DFT results

When a free-standing (011) film of 12 cation layers cut from polar orthorhombic (Pca21) ZrO2 (polar axis c, bare, faces named by its polarization as cut) is calculated with r2SCAN+rVV10 (remark: not checked against measurements; the film left that phase as it relaxed, and what it became depends on the search), the excess stress per surface in the direction of the 5.27 Å cell edge (positive values tensile) is -5.15 N/m, the excess in-plane normal force per unit width per face perpendicular to the 5.27 Å cell edge (positive in tension) is 10.75 N/m and the absolute in-plane excess shear stress per surface parallel to the 5.27 Å cell edge is 0.02 N/m.